trigonal W$_2$SeTe$_3$ (space group P3m1, no. 156) | rev-vdW-DF2 | calculated density 9.503 g cm⁻³ | mean distance to the closest neighbouring atom 2.677 Å | a 3.475 Å | unit-cell parameter c 13.86 Å | mean W-site bond distance (CN = 6) 2.691 Å
hexagonal Ti$_{12}$Pb$_2$TlSn (space group P$\bar{6}$m2, no. 187) | DFT (PBEsol) | calculated density 7.687 g cm⁻³ | mean distance to the closest neighbouring atom 2.880 Å | a 5.874 Å | unit-cell parameter c 9.484 Å | mean Pb-site bond distance (CN = 12) 2.940 Å
Chevrel phase Mo$_6$CaS$_8$ | DFT (PBEsol) | calculated density 5.420 g cm⁻³ | mean distance to the closest neighbouring atom 2.421 Å | a 9.056 Å | unit-cell parameter c 11.29 Å | mean Ca-site bond distance (CN = 8) 2.956 Å [measured: a = 9.19, c = 11.29 Å (rhombohedral, hexagonal axes)]
LiPb (space group P4/mmm) | DFT (PBEsol) | calculated density 8.218 g cm⁻³ | mean distance to the closest neighbouring atom 3.041 Å | mean Pb-site bond distance (CN = 12) 3.186 Å
rhombohedral GeSb$_2$S$_4$ (space group R$\bar{3}$m, no. 166) | rVV10 | calculated density 4.514 g cm⁻³ | mean distance to the closest neighbouring atom 2.581 Å | a 3.553 Å | unit-cell parameter c 44.87 Å | mean S-site bond distance (CN = 6) 2.997 Å
WMoRh6 (space group P-6m2) | DFT (PBE) | calculated density 13.01 g cm⁻³ | mean distance to the closest neighbouring atom 2.701 Å | a 5.500 Å | unit-cell parameter c 4.373 Å | mean Rh-site bond distance (CN = 12) 2.726 Å
orthorhombic Cu$_2$CoSnS$_4$ (space group Fmm2, no. 42) | DFT (PBEsol) | calculated density 4.827 g cm⁻³ | mean distance to the closest neighbouring atom 2.251 Å | a 7.526 Å | unit-cell parameter b 7.559 Å | unit-cell parameter c 10.47 Å | mean Co-site bond distance (CN = 4) 2.204 Å [measured: Cu2CoSnS4 (tetragonal, I-42m): density 4.577 g/cm³ (calculated from lattice parameters, X-ray)]
orthorhombic BaPbSn$_2$O$_6$ (space group Pmm2, no. 25) | DFT (PBEsol) | calculated density 8.087 g cm⁻³ | mean distance to the closest neighbouring atom 2.178 Å | a 4.116 Å | unit-cell parameter b 8.212 Å | unit-cell parameter c 4.118 Å | mean Sn-site bond distance (CN = 6) 2.061 Å
trigonal K$_3$NaPb$_8$ (space group P3m1, no. 156) | DFT (PBE) | calculated density 7.000 g cm⁻³ | mean distance to the closest neighbouring atom 3.525 Å | a 6.710 Å | unit-cell parameter c 10.94 Å | average distance from the Pb site to its first coordination shell 3.623 Å
trigonal Al$_2$NP (space group P$\bar{3}$m1, no. 164) | rVV10 | calculated density 2.328 g cm⁻³ | mean distance to the closest neighbouring atom 2.123 Å | a 3.176 Å | unit-cell parameter c 16.16 Å | average distance from the Al site to its first coordination shell 1.979 Å
trigonal Sc$_2$AlN$_3$ (space group P$\bar{3}$m1, no. 164) | DFT (PBEsol) | calculated density 4.311 g cm⁻³ | mean distance to the closest neighbouring atom 2.153 Å | a 3.075 Å | unit-cell parameter c 7.475 Å | mean Al-site bond distance (CN = 6) 2.103 Å
cubic K2SiF6 (space group Fm-3m), +3% biaxial strain in the (001) plane | DFT (PBE) | calculated density 2.487 g cm⁻³ | mean distance to the closest neighbouring atom 1.995 Å | smallest first-neighbour distance of silicon 1.711 Å | longest Si–X distance (X = first-shell neighbor) 1.722 Å | strain perpendicular to the (001) plane -2.439 % [measured: unstrained K2SiF6 (hieratite, Fm-3m): density 2.668 g/cm³ (observed)]
tetragonal Sr$_2$CoAg (space group P4/mmm, no. 123) | DFT (PBEsol) | calculated density 5.617 g cm⁻³ | mean distance to the closest neighbouring atom 3.158 Å | a 3.650 Å | unit-cell parameter c 7.588 Å | mean Sr-site bond distance (CN = 13) 3.363 Å
cubic Zr$_3$VN$_4$ (space group Pm$\bar{3}$m, no. 221), +1% biaxial strain parallel to (001) | DFT (PBE) | calculated density 6.732 g cm⁻³ | mean distance to the closest neighbouring atom 2.252 Å | smallest first-neighbour distance of vanadium 2.252 Å | longest V–X distance (X = first-shell neighbor) 2.283 Å | strain perpendicular to the (001) plane -0.388 %
gamma-Ni | DFT (PBEsol) | calculated density 9.387 g cm⁻³ | mean distance to the closest neighbouring atom 2.449 Å | a 3.463 Å | mean Ni-site bond distance (CN = 12) 2.449 Å [measured: density 8.9 g/cm³ (fcc, 298 K), a = 3.524 Å (fcc)]
monoclinic HfZrMo$_4$N$_6$ (space group C2/m, no. 12) | DFT (PBEsol) | calculated density 9.635 g cm⁻³ | mean distance to the closest neighbouring atom 2.123 Å | a 10.05 Å | unit-cell parameter b 4.347 Å | unit-cell parameter c 6.109 Å | β (conventional cell) 107.7 degrees